Calculated properties

At the r²SCAN on r²SCAN+rVV10 geometries level, a surface Ru atom (bonded to 9 Ru, and to C and Ru of the adsorbate; 0.1 Å above the adsorbate-free surface's top heavy atom; one of 2 alike) beside intact adsorbed RuCp2 on bare Ru(0001) (coverage 0.99 per nm²) (remark: partly dissociated, with a bond stretched by over 18%; at best metastable, as a reacted form is lower) shows a Bader charge of Ru (ground state) of 0.07 e and a Bader charge of Ru (with the core hole, counting its charge) of -0.23 e. According to r²SCAN on r²SCAN+rVV10 geometries, a surface Ru atom (bonded to 6 Al and 4 Ru, and to 3 C of the adsorbate; 0.2 Å above the adsorbate-free surface's top heavy atom) beside reacted MgCp2 (split into C5H5Mg (on Al and Ru) and C5H5 (on Ru)) on bare RuAl(110) (coverage 1.00 per nm²) (remark: other products may be lower) has a Bader charge of Ru (ground state) of -1.23 e and a Bader charge of Ru (with the core hole, counting its charge) of -1.20 e.